Calculated properties

Calculations on trigonal Zr₂NbCN₂ [P-3m1] with PET-OMat-S (machine-learned potential) yield a cell volume per atom of 12.0 Å^3/atom.
With HISS, we obtain for the (110) surface of Rb3BAs2 [C2/c] (19.5 Å film) an ionisation energy of 3.13 eV.